Computed values

* Co3 Fe1 N4 (P-43m): RPA@r2SCAN (remark: doubtful: the cell and its end members may not have kept one structure) ΔE<sub>mix</sub> vs. F-43m CoN and F-43m FeN -11.84 meV per atom